Calculated properties

| compound | symmetry | functional | remark | net moment [μB/atom] |
|---|---|---|---|---|
| Co3U2Ge | P63/mmc | DFT (r2SCAN) | the magnetic order is undecided | 0.00 |
| sulvanite copper niobium sulfide | - | HSE06+D3 | - | 0.00 |
| CuY2O2I3 | P4/nmm | r²SCAN+rVV10 | - | 0.00 |
| spinel cadmium indium selenide | - | r²SCAN+rVV10 | - | 0.00 |
| Be3MgLiN3 | R-3m | DFT (r2SCAN) | - | 0.00 |
| NiYSb | F-43m | r²SCAN+rVV10 | - | 0.00 |
| TcLiO2F4 | P-421m | HSE06+D3 | - | 0.00 |
| KPd3Si | Pm-3m | r²SCAN+rVV10 | - | 0.00 |